Computed values

r2SCAN run on sample 14 of the contact of amorphous Ti0.50Si0.50 on silicon with Si replaced by Sn at plane 3, site 4 (4 Si neighbours) finished: change in volume relative to the undoped structure = 8.14 Å3, energy change remaining after removal of the dopant = -2e-05 eV, size of the volume change retained after the dopant is taken out = 0.24 Å3
PET-MAD (a learned potential) run on oxygen adsorbed on Ti(0001) finished: O adatom adsorption energy (1/4 ML) = -7.18 eV, differential O chemisorption energy (1/4 → 1/2 ML) = -7.10 eV, adsorption energy E_ads of the O added between 1/2 and 1 ML = -6.34 eV, perpendicular O vibrational frequency at 1/4 ML = 492 cm-1
HSE06 (VASP, free layers: 2, k points: 12, layers: 4) run on O-covered Os–Ru–Os(0001) surface finished: adsorption energy E_ads of the O added between 1/2 and 1 ML = -1.42 eV
r2SCAN run on As_Si defect coordinated to 1 Ti and 4 Si at site 1 in plane 2 of Si/a-Ti0.50Si0.50 junction sample 7 finished: change in volume relative to the undoped structure = 1.88 Å3, energy change remaining after removal of the dopant = 0.00089 eV, size of the volume change retained after the dopant is taken out = 0.11 Å3